Computed values

Within optB88-vdW on rev-vdW-DF2 geometries, an ordered monolayer of the thiol C2H6S (R-SH → RS* + ½ H2, R = ethyl) on clean Mo(110) (molecules packed at 3.58 per nm², 1 to a cell) (remark: not checked against measurements) is found to have a reaction energy per molecule (from the uncoated surface and the gas, negative if favourable) of -2.62 eV.

Within PBEsol, a 6-atom Ag cluster on bare MgO(100) (lowest form found, unreacted with the surface) (remark: the same calculation in r2SCAN+rVV10 missed its lab check) is found to have a binding energy per atom against isolated adatoms (positive if bound) of 1.29 eV, an energy to detach one atom as an isolated adatom of 2.01 eV, an energy per atom relative to the bulk metal of 1.17 eV, a binding energy per atom against free atoms (positive if bound) of 1.91 eV, an energy to split into adsorbed clusters of 4 and 2 atoms of 1.74 eV and an energy to split into adsorbed clusters of 3 and 3 atoms of 2.58 eV.

MoO2(NH3)Cl2* → MoO2Cl2* + NH3* on the Mo/N-terminated β-Mo2N(001) surface was studied in optB88-vdW//rev-vdW-DF2 (remark: the same calculation in rev-vdW-DF2 missed its lab check), where its activation barrier from the adsorbed reactant equals 0.87 eV.

the Ir(MeCp)(cod)–purge–NH3–purge–H2–purge cycle for thermal ALD of Ir on Ir(111) (doses: 10 Pa for 2 s then 100 Pa for 10 s then 100 Pa for 10 s, with 5 s purges, cod: 1,5-cyclooctadiene) was studied in a mean-field microkinetic model on rev-vdW-DF2 (worse than guessing on published processes) (remark: this model missed its lab check; the model has no sink for the precursor's carbon, so any that stays limits growth; rests on which adsorbates are assumed to crowd each other; the precursor may go on decomposing, so the real window may end far lower; the film may be impure; near this end, the cycles swing, perhaps falsely, and their mean is taken), where its lowest temperature of the ALD window (scanned from 50 to 400 °C) equals 400 °C.

Within r2SCAN, interstitial O at the Σ7 (321)[-111] symmetric tilt grain boundary in CsCl-type RuAl (solute concentration per unit boundary area: 1.0 nm⁻²) is found to have a shortest O-Al distance of 1.80 Å, a shortest O-Ru distance of 2.14 Å, a Bader charge of the O solute of -1.49 e and an expansion normal to the boundary, relative to the clean one of 0.07 Å.

Fe migration by the vacancy mechanism in NiAl [Pm-3m] (on Ni's site, paired with a vacancy of Ni) was studied in r2SCAN (remark: not checked against measurements; an upper bound; activation energies built on it missed their lab check), where its migration barrier (in all three dimensions) equals 2.85 eV and its top of the highest hop in which the guest moves (above the lowest guest-vacancy pair) equals 2.67 eV.

Within r²SCAN+rVV10, the reaction Si-N + HCl → Si-Cl + H-N of one molecule with one Si-N bond in non-crystalline SiCN hydrogenated to 39 at.% H (cell formula Si36N22C28H54) (at one 1.77 Å bond picked as typical, with the attacked Si bonded to 3 N and 1 C, and the leaving N to 3 Si at angles of 118° and 122° to the bond, in the product) (remark: the glass is a bond-switching model) is found to have a distance from the attacked Si to the leaving N of 3.47 Å, a distance from the attacked Si to the molecule's Cl of 2.11 Å, a distance from the molecule's Cl to the transferred H of 4.16 Å and a distance from the leaving N to the transferred H of 1.02 Å.

Within PBEsol ΔSCF on r²SCAN+rVV10 geometries, a Ti atom (bonded to 4 Cl, and to Si of the surface) of intact adsorbed TiCl4 on clean (010)-oriented NiSi surface (Pnma convention, b shorter than a and c) (adsorption density 0.89 nm⁻²) (remark: not checked against measurements; the thin slab distorts; the surface is metastable, as it has a lower form; may be in another magnetic state; at best metastable, as a reacted form is lower; less sure for a transition metal in a compound) is found to have a core-level Ti 2p3/2 binding-energy shift (relative to Ti bonded to 4 Cl in gaseous TiCl4, after adding the adsorbate-free surface's work function) of -5.55 eV.

breakdown of Al(CH2CHCH2)I already adsorbed on Al/Ir-terminated IrAl(110) into AlI* and CH2CHCH2* was studied in r²SCAN+rVV10//rev-vdW-DF2 (remark: this method puts whole depositions too far uphill), where its reaction energy (each species adsorbed separately) equals -0.47 eV.

A surface Co atom (bonded to 9 Co, and to F of the adsorbate; 0.1 Å above the adsorbate-free surface's top heavy atom; one of 4 alike) beside reacted F2 (split into 2 × F (on Co)) on bare Co(0001) (coverage 1.19 per nm²) was studied in PBEsol ΔSCF on r²SCAN+rVV10 geometries (remark: its lab check passed, but had no case like this; other products may be lower; about the mean of a spin-split line), where its core-level Co 2p3/2 binding-energy shift (relative to the substrate's own line) equals -0.20 eV.

Within CCSD(T)//ωB97X-D3(BJ), the gas-phase dissociative electron attachment e⁻ + Ag(PF3) → Ag + PF3⁻ (remark: not checked against measurements) is found to have a thermochemical threshold energy at 0 K of 0.49 eV.

Si on La's site next to a vacancy of La in hexagonal La2O3 [P-3m1] (charge -2) was studied in r2SCAN (remark: such values missed their lab check, which had only other elements), where its initial-state La 3d binding-energy shift from the perfect crystal (mean over 2 atoms 3.2 Å from the defect's centre) equals -0.15 eV and its initial-state La 3d binding-energy shift from the perfect crystal (one atom 5.9 Å from the defect's centre) equals -0.51 eV.

Within PBEsol, a single Cu adatom on 4H-SiC(0001), with one H on each top Si atom (remark: the same calculation in r2SCAN+rVV10 missed its lab check on barriers) is found to have a hopping diffusion barrier in the easiest direction of 0.321 eV.

Cu diffusion in bulk hcp Ru was studied in r2SCAN (remark: this method missed its lab check), where its migration barrier of the pair of substitutional Cu and a vacancy on Ru sites equals 2.12 eV.

wurtzite GaN with Ge on 6.25% of the cation sites and compensating vacancies on 2.08% of the cation sites (stress-free, one quasi-random Ga44Ge3N48 cell) was studied in r²SCAN+rVV10, where its density equals 6.068 g/cm³, its effective polar phonon frequency (perpendicular to c) equals 546 cm-1 and its effective polar phonon frequency (along c) equals 527 cm-1.

A S_Ti center in α-Ti [P6_3/mmc] was studied in PBEsol (remark: this method missed its lab check), where its change in formation energy at a hydrostatic volume change of -1.5% equals -87 meV, its change in formation energy at a hydrostatic volume change of +1.5% equals 82 meV, its change in formation energy at -2% biaxial strain in the (001) plane equals -11 meV, its change in formation energy at +2% biaxial strain in the (001) plane equals -76 meV, its change in formation energy at -1% strain under uniaxial stress along [100] in the most favourable orientation equals -157 meV and its change in formation energy at +1% strain under uniaxial stress along [100] in the most favourable orientation equals -81 meV.

surface decomposition of CHNH* to HCN* + H* on the Al termination of θ-CuAl2(001) was studied in harmonic transition-state theory on RPBE//rev-vdW-DF2, where its log10 of the forward rate constant in s⁻¹ (200 °C) equals -2.8, its log10 of the forward rate constant in s⁻¹ (300 °C) equals 0.0 and its log10 of the forward rate constant in s⁻¹ (400 °C) equals 2.0.

Within scalar-relativistic MP2, a neutral V atom interacting with a neutral Xe atom in vacuum (zero of energy at infinitely separated atoms, lowest electronic state obtained) (remark: not checked against measurements) is found to have an interaction energy (1.5 Å apart) of 26.21 eV, an interaction energy (1.6 Å apart) of 17.95 eV, an interaction energy (1.8 Å apart) of 8.419 eV, an interaction energy (2 Å apart) of 4.081 eV, an interaction energy (2.2 Å apart) of 1.810 eV and an interaction energy (2.4 Å apart) of 0.734 eV.

gaseous ZnMe(CH2SiMe3)⁺ (doublet, cation of: methyl(trimethylsilylmethyl)zinc) was studied in ωB97X-D3(BJ), where its zero-point energy equals 4.675 eV.

The Ti_In–V_In pair in bixbyite In2O3 (charge -1, spin 1/2, on the In site with 6 O at a mean 2.18 Å and the In site with 6 O at a mean 2.19 Å, about C1 symmetry, nucleus: In with 6 O at 2.13 to 2.23 Å, 4.7 Å from the atom with the most spin) was studied in PBEsol on HSE06 geometries (remark: this charge is never the stable one; the sign means little, as η is near 1), where its quadrupole coupling eQVzz/h of ¹¹⁵In equals -108 MHz.

CO on Te's site in free-standing monolayer 2H-MoTe2 was studied in dielectric-dependent range-separated hybrid r²SCAN (remark: such values missed their lab check), where its transition level above valence band (+1/0) equals 0.19 eV, its transition level below conduction band (+1/0) equals 1.71 eV, its transition level relative to the vacuum level (+1/0) equals -5.21 eV, its transition level above valence band (0/-1) equals 1.28 eV, its transition level below conduction band (0/-1) equals 0.63 eV and its transition level relative to the vacuum level (0/-1) equals -4.12 eV.

Within HSE06 on r²SCAN geometries, an O atom (bonded to 2 In and 2 Zn; 3.92 Å from the defect) at interstitial H (charge -1; as a hydroxyl; nearest metals Zn at 2.3 Å, Zn at 2.4 Å, Zn at 2.5 Å, In at 2.8 Å and Zn at 3.0 Å) in amorphous indium-zinc oxide (1:2 In:Zn) (remark: such values missed their lab check; a learned potential made the glass; metals trap two of the electrons, and in HSE06 such forms are almost never as stable as charge +1) is found to have a quadrupole coupling C_Q of ¹⁷O of 2.13 MHz.

The C_O–F_O pair in monoclinic HfO2 [P2_1/c] (net charge -1, at one O lattice position having 4 Hf atoms 2.14 to 2.25 Å away and another having 3 Hf atoms 2.04 to 2.14 Å away) was studied in r2SCAN, where its Bader charge of Hf (one atom 1.7 Å from the defect's centre) equals 2.52 e, its Bader charge of Hf (one atom 1.8 Å from the defect's centre) equals 2.49 e, its Bader charge of O (mean over 2 atoms 2.7 Å from the defect's centre) equals -1.33 e, its Bader charge of Hf (one atom 2.7 Å from the defect's centre) equals 2.53 e, its Bader charge of O (one atom 2.9 Å from the defect's centre) equals -1.35 e and its Bader charge of O (one atom 3.0 Å from the defect's centre) equals -1.34 e.

Within scalar-relativistic r²SCAN, a neutral O atom interacting with a neutral As atom in vacuum (spin-polarized (unrestricted), lowest state found) is found to have a net number of unpaired spins (0.45 Å apart) of 3, a net number of unpaired spins (0.5 Å apart) of 3, a net number of unpaired spins (0.6 Å apart) of 1, a net number of unpaired spins (0.7 Å apart) of 3, a net number of unpaired spins (0.8 Å apart) of 1 and a net number of unpaired spins (0.9 Å apart) of 1.

NH adsorbed on Ni(111) (slab cell with a surface area of 0.85 nm²) was studied in optB88-vdW//rev-vdW-DF2 (remark: not checked against measurements; the surface itself rearranges), where its mean formation energy per adsorbate (11.8 per nm², against NH3(g) and H2(g)) equals 0.31 eV, its mean formation energy per adsorbate (13.0 per nm², against NH3(g) and H2(g)) equals 0.50 eV and its mean formation energy per adsorbate (14.2 per nm², against NH3(g) and H2(g)) equals 0.66 eV.

a free-standing (001) film of 6 cation layers cut from tetragonal (P42/nmc) ZrO2 (indexed on a 3.6 × 3.6 × 5.2 Å cell, with 2 × (O replaced by 2 F) on each face per 26 Å² cell) was studied in r²SCAN+rVV10 (remark: the same calculation in HSE06 missed its lab check; it may have no barrier to the lower form; only metastable; the k-mesh can miss a band edge), where its ionisation energy (from the bulk band edge, face with the higher vacuum level) equals 8.73 eV and its ionisation energy (from the bulk band edge, face with the lower vacuum level) equals 8.70 eV.

Within LAK on r²SCAN geometries, a Ga atom (bonded to 4 O; 3.53 Å from the defect) at an O vacancy holding two H (charge +2; as one H on metal and a hydroxyl; the missing O was bonded to 3 Ga; nearest metals Ga at 1.6 Å, Ga at 2.0 Å, Ga at 2.3 Å, Zn at 3.1 Å and Ga at 3.2 Å) in amorphous gallium-zinc oxide (2:1 Ga:Zn) (remark: such values missed their lab check; a learned potential made the glass) is found to have a quadrupole coupling C_Q of ⁷¹Ga of 22.9 MHz.

Within DD-r²SCAN, a Pt_i center in β-N4Si3 (net magnetization 1 μB (q = +1), 0 μB (q = 0)) is found to have a transition level above valence band (+1/0) of 2.50 eV and a transition level below conduction band (+1/0) of 4.45 eV.

Within rev-vdW-DF2, Se vacancy filled by CO in a freestanding 2H-MoSe2 monolayer (remark: a lower bound, as the guest's own compounds aren't counted; not checked against measurements) is found to have a formation energy when neutral (Mo-rich, with C from graphite and O from O2 gas) of -0.19 eV and a formation energy when neutral (Se-rich, with C from graphite and O from O2 gas) of 0.74 eV.

Within transition-state theory on HSE06-D3(BJ)//r²SCAN+rVV10, the reaction [C4H9O3P]H* + MoCl5 → [C4H9O3P]MoCl4* + HCl at a full inhibitor layer of butylphosphonic acid (bound by BuPO3H2 + OH* → PC4H10O3* + H2O; 5.4 per nm²), less one molecule per cell, on amorphous Al2O3 surface with an OH density of 7.2 nm⁻² (A = 1.11 nm², P = 10 Pa) (remark: not checked against measurements; from a constrained structure, not a true saddle; one patch of a glass that a learned potential made; the reference layer relaxed to a lower form; the slab has a lower form; the true top may be higher; with estimated vibrations) is found to have a Arrhenius activation energy of the reaction from the adsorbed state (400 °C) of 0.91 eV, a log10 of the rate constant of the reaction from the adsorbed state in s⁻¹ (400 °C) of 6.4 and a log10 of the reaction probability per collision (400 °C) of -1.9.

Within HSE06, an O vacancy holding one H (charge 0; as H on metal; the missing O was bonded to 2 Ga and 1 Zn; nearest metals Zn at 1.8 Å, Ga at 1.9 Å, Ga at 1.9 Å, Zn at 3.2 Å and In at 3.3 Å) in amorphous InGaZnO4 (remark: not checked against measurements; a learned potential made the glass; it may ionize in a larger cell) is found to have an energy relative to the mean of the two neighbouring charge states (positive if this form is never stable) of 0.76 eV.

an O vacancy in amorphous In-Ga oxide (In:Ga = 3:1) (180-atom sample no. 7) was studied in r2SCAN (remark: a learned potential made the glass; not checked against measurements), where its long-range migration barrier from the deepest site (charge +2) equals 1.65 eV.